{"formula": "C11H6O4", "sg": "P-1", "xc": "r2SCAN+rVV10 shifted to the HSE06 gap", "zero-frequency electronic refractive index": 1.87, "high-frequency dielectric constant": 3.50, "index of refraction at 589 nm": 1.95, "zero-frequency electronic birefringence Δn(0)": 0.569, "birefringence value (Δn) at λ = 589 nm": 0.661, "Abbe number (νd)": 14}
{"formula": "Sr2Cu3AgAs4", "sg": "No. 115", "xc": "DFT (r2SCAN)", "remark": "metallic, and in good metals electrons carry most of the heat", "B/G": 2.51, "longitudinal wave speed cL [km s⁻¹]": 4.29, "speed of sound (transverse waves) [km s⁻¹]": 2.19, "mean sound velocity vm [km s⁻¹]": 2.45, "θD [K]": 271, "amorphous limit of the lattice thermal conductivity [W/(m·K)]": 0.67}
{"formula": "Ta4Ni2C", "sg": "Fd-3m", "xc": "DFT (r2SCAN)", "mean Bader charge on tantalum atoms [e]": 1.00, "mean Bader charge on nickel atoms [e]": -0.94, "mean Bader charge on carbon atoms [e]": -2.11}
{"formula": "KClF4 (potassium tetrafluorochlorate(III))", "sg": "No. 140", "xc": "DFT (r2SCAN)", "formation energy from the elements [eV/atom]": -1.5}
{"formula": "Sc2SnSb", "sg": "No. 63", "xc": "DFT (r2SCAN)", "single-crystal elastic constant C11 [GPa]": 118, "single-crystal elastic constant C12 [GPa]": 33.5, "single-crystal elastic constant C13 [GPa]": 68.6, "single-crystal elastic constant C22 [GPa]": 152, "single-crystal elastic constant C23 [GPa]": 23.9, "single-crystal elastic constant C33 [GPa]": 120}
{"formula": "MoCr2Ge", "sg": "No. 131", "xc": "DFT (r2SCAN)", "free-carrier plasma frequency [eV]": 3.74, "r.m.s. Fermi speed [×10⁵ m/s]": 3.50, "electrical resistivity times electron MFP [×10⁻¹⁶ Ω m²]": 13.6, "lowest Drude plasma frequency [eV]": 3.09, "largest principal value of ωp [eV]": 4.77, "ρ0λ along the best axis [×10⁻¹⁶ Ω m²]": 9.43}
{"formula": "CsK2ScCl6", "sg": "R3", "xc": "r2SCAN+rVV10", "energy above hull (E_hull) [meV/atom]": 69, "cohesive energy Ec [eV/atom]": 3.86, "D_calc [g/cm^3]": 2.36}
{"formula": "PbNiAtO6", "sg": "P312", "xc": "r2SCAN+U", "largest magnetic moment from the spin density integrated over an atomic sphere [μB]": 1.69}